Calculated properties

An ordered monolayer of the phosphonic acid C12H24F3O3P (R-PO(OH)2 → RPO3H* + H*, R = 12,12,12-trifluorododecyl, H* on a surface anion) on clean (001) surface of monoclinic WO3 (molecules packed at 3.69 per nm², 2 to a cell) was studied in rev-vdW-DF2 (remark: protons moved, so the layer isn't quite the equation's product), where its number of gauche bonds in the tails equals 0 per cell, its mean number of bonds to the surface equals 1 per molecule and its mean bond length from the molecule's O to the surface's W equals 2.18 Å.
S substituting for Ru at the Σ5 (310)[001] symmetric tilt grain boundary in RuAl with the CsCl structure (areal solute density 1/0.84 nm⁻²) was studied in RPBE (remark: not checked against measurements), where its segregation energy from a substitutional site in bulk RuAl (negative if bound) (most stable site) equals -2.29 eV.
Within r2SCAN molecular dynamics, the recoil ejection of O from the surface of bare MgO(100) (kick 25° from the outward normal at a random open azimuth to the O atom, which has 5 O-Mg bonds to the surface and is outermost, 1.41 nm² cell at 0 K, one trajectory after a recoil of 13.17 eV) is found to have a magnetic moment within the O's atomic spheres (at 43.91 fs) of 1.01 μB, a magnetic moment within the O's atomic spheres (at 54.09 fs) of 1.08 μB and a magnetic moment within the O's atomic spheres (at 64.94 fs) of 1.15 μB.
Within r2SCAN+rVV10, the reaction N-H* + Si(OEt)4 → N-Si(OEt)3* + EtOH (first ligand exchange) on β-phase Si3N4(0001) with surface group densities of 6.0 nm⁻² (NH2) and 6.0 nm⁻² (NH) (cell cross-section 1.50 nm² parallel to the surface) is found to have a length of the new Si-N bond in the product of 1.69 Å.